DFT results

compound; symmetry; method; remark; E_form [eV/atom]; experiment
VO4; C2/c; r2SCAN+D3(BJ); -; -1.20; -
PbBi; No. 221; WC; doubtful: it includes the strain energy of another functional's geometry; 0.05; -
HfSi2; No. 225; MACE-MPA-0 (machine-learned potential); -; 0.23; -
Ti2PtNiGe2; No. 115; r2SCAN+rVV10; doubtful: it includes the strain energy of another functional's geometry; -0.85; -
La2TiMnS6; No. 225; MACE-MPA-0 (machine-learned potential); -; -1.38; -
clinopyroxene MgGeO3; -; SevenNet-0 (machine-learned potential); -; -2.18; MgGeO3 (phase not stated): formation enthalpy -1208.3 kJ/mol, or -2.5046 eV/atom (298 K)
TiWS3Se; P3m1; r2SCAN+rVV10; doubtful: it includes the strain energy of another functional's geometry; -1.08; -
LaTiAl2O6; No. 125; MACE-MPA-0 (machine-learned potential); -; -3.04; -